We ran optB88-vdW on a Hf-for-Ba substitution in GaZn2AuBa (I4mm, no. 107) (1 in 5) (remark: doubtful: it includes the strain energy of another functional's geometry) and found that its substitution energy is 2.21 eV.
We ran PET-OMat-S (machine-learned potential) on a Pt-for-Au substitution in AuPdLa2Mg4 (Amm2, no. 38) (1 in 4) and found that its substitution energy is -0.74 eV.
We ran SevenNet-l3i5 (machine-learned potential) on a Zn-for-Al substitution in AlPd3 (P4/mbm, no. 127) (1 in 8) and found that its substitution energy is 1.14 eV.
When In substituting for Bi in Sr4GaBi (C2/c) (1 in 4) is calculated with PET-OMat-S (machine-learned potential), the substitution energy is 1.18 eV.
We ran SG4 on a Cd-for-Sn substitution (next to 6 In and 6 Sn) in Sn5In7 (Pmm2, no. 25) (1 in 15) (remark: doubtful: it includes the strain energy of another functional's geometry) and found that its substitution energy is 0.20 eV.
When a Se-for-As substitution (next to 1 Ca, 3 Y and 2 Zr) in ZrY2CaAs4 (P2/m, no. 10) (1 in 16) is calculated with r2SCAN, the substitution energy is -1.09 eV.
When a Pt-for-Ag substitution in Al8Cu3Ag2 (Cmmm, no. 65) (1 in 4) is calculated with r2SCAN, the substitution energy is -3.06 eV.
When Cd substituting for Sn in Y3RhPd2Sn3 (P31m) (1 in 9) is calculated with r2SCAN+SOC (remark: doubtful: it includes the strain energy of another functional's geometry), the substitution energy is 0.88 eV.
When a Cu-for-Ni substitution in Ni2TiMgSb2 (I-42d, no. 122) (1 in 8) is calculated with LDA (remark: doubtful: it includes the strain energy of another functional's geometry), the substitution energy is 1.20 eV.
We ran PBEsol on an As-for-N substitution in ZnTi2N (P63/mmc, no. 194) (1 in 8) and found that its substitution energy is 5.37 eV.
We ran PBEsol on P substituting for O in PtCoO2 (R-3m) (1 in 14) and found that its substitution energy is 3.00 eV.
When a Fe-for-Ta substitution in fergusonite lutetium tantalate (C2/c, no. 15) (1 in 4) is calculated with r2SCAN, the substitution energy is 7.92 eV.
We ran r2SCAN on Cd substituting for Cu in Cu2ZnI4 (I-42m) (1 in 10) and found that its substitution energy is 0.75 eV.
We ran r2SCAN+rVV10 on a Ga-for-Zn substitution (4-fold site) in ZnCrSF5 (P1, no. 1) (1 in 4) (remark: doubtful: the cell isn't fully relaxed) and found that its substitution energy is -0.96 eV.
We ran HSE06 on a Cd-for-Au substitution in NbAu3Te4 (P-43m, no. 215) (1 in 12) (remark: doubtful: it includes the strain energy of another functional's geometry) and found that its substitution energy is 0.57 eV.
When a Si-for-Ga substitution in GaCoRuGe (F-43m, no. 216) (1 in 8) is calculated with PBEsol, the substitution energy is -0.29 eV.